Computed values

Crystal & Symmetry & Case & Theory & Remark & Result \\
\hline
tetragonal RuPt$_{12}$Pd$_{3}$ & P4/mmm & $\mathrm{Ni_{Pt}}$ defect (site 4 of 5), site fraction 1/24 & PBEsol & doubtful & density of states within about 0.4 eV of the Fermi energy 1.489 states/eV per atom; M$_{tot}$ per cell 0.778 Bohr magnetons; maximum spin magnetic moment on a single atom 0.425 Bohr magnetons \\
orthorhombic MgZrRh & Pnma & $\mathrm{Ir_{Rh}}$ defect, site fraction 1/8 & optB88-vdW & - & density of states within about 0.4 eV of the Fermi energy 0.597 states/eV per atom \\